Computed values

Crystal	Symmetry	System	Method	Remark	Result
Al3NiHf2	R-3m	Mn incorporated on the Hf sublattice, site fraction 1/8	r²SCAN	doubtful	spin polarisation in the vicinity of the Fermi level -4.36 %
Hf4CoAg	P4/mmm	(110) surface, 8.9 Å film	HSE06	-	calculated E_gap 0.00 eV
Ba2CuO3	Immm	La substituting for Ba, 1 in 10	r2SCAN+SOC	doubtful: it includes the strain energy of another functional's geometry	substitutional energy -1.95 eV
Mn4CrW	F-43m	Fe incorporated on the W sublattice, site fraction 1/4	SevenNet-l3i5 (machine-learned potential)	-	substitutional energy 0.93 eV
GeO2	Pnma	In incorporated on the Ge sublattice, site fraction 1/8	HSE06	doubtful: it includes the strain energy of another functional's geometry	substitutional energy 3.71 eV
CrSbSe3	Pnma	-	rev-vdW-DF2	-	largest atomic spin magnetic moment 2.952 μ_B
MoTiZr2C4	C2/m	neutral Ti vacancy, pure-element reservoirs, 32-atom supercell	PBEsol	-	E_f 7.16 eV
CuRh3	R-3m	-	PBEsol	-	density of states within about 0.2 eV of the Fermi energy 1.123 states/eV per atom; average electron speed at the Fermi level 4.363 10⁵ m/s
LTO CuLa2O4	-	Co incorporated on the Cu sublattice, site fraction 1/4	r²SCAN	-	spin polarisation in the vicinity of the Fermi level -33.73 %; net spin magnetization integrated over the cell 2 μ_B; largest atomic spin magnetic moment 2.355 μ_B
Sc4As2SeS	P2/m	-	HSE06	-	density of states within about 0.4 eV of the Fermi energy 0.314 states/eV per atom
Cr4MnMgSe8	I-4m2	-	PBEsol	-	largest atomic spin magnetic moment 4.120 μ_B
ZnCa2NAs (100) surface	P21/m	6.3-Å-thick slab	SevenNet-0 (machine-learned potential)	-	surface energy σ 0.56 J m⁻²
Ge8S3Se4Te	Pm	neutral Se vacancy (site 4 of 4), pure-element reservoirs, 32-atom supercell	PET-OMAD-S (machine-learned potential)	doubtful: it includes the strain energy of another functional's geometry	E_f 2.31 eV
NbRuNiAl	I-4m2	neutral Al vacancy, 32-atom cell	r²SCAN	-	average outward breathing displacement of the defect's nearest neighbours -0.050 Å; displacement d_max of the most displaced host atom 0.220 Å
IrPbNaH6 (110) surface	F-43m	5.2-Å-thick slab	r²SCAN	-	ionization energy 5.02 eV
Al2In3N2P3 (100) surface	Imm2	3.8-Å-thick slab	HSE06	-	surface energy σ 0.62 J m⁻²